Cu(Me-amd) adsorbed on Cu(111) (Me-amd: N,N'-dimethylacetamidinate) was studied in optB88-vdW//rev-vdW-DF2 (remark: the same calculation in rev-vdW-DF2 missed its lab check), where its adsorption energy ΔE_ads (exothermic negative) equals -3.09 eV and its E_f (vs. Cu(s), CH₄(g), NH₃(g), H₂(g)) equals 4.30 eV.